Computed values

r2SCAN+rVV10 predicts that wurtzite AlN with Zn on 16.7% of the cation sites and Ge on 16.7% of the cation sites (stress-free, one quasi-random Al32Zn8Ge8N48 cell, uniform polarization reversal through the layered hexagonal structure) has a mean displacement of the anion sublattice relative to the cation sublattice of 1.226 Å and an average effective charge carried by an anion during switching of -2.97 e.